Simulation summary

We ran HISS on an O vacancy plus S close to the interface between amorphous Al2O3 and β-phase Ga2O3(-201) (1.1 Å deep in a-Al2O3, measured from interface 1) (remark: one site in one model; includes a wider rearrangement of the stack; the same calculation in HSE06 missed its lab check) and found that its E(+2/0) − EV(β-Ga2O3) is 2.72 eV.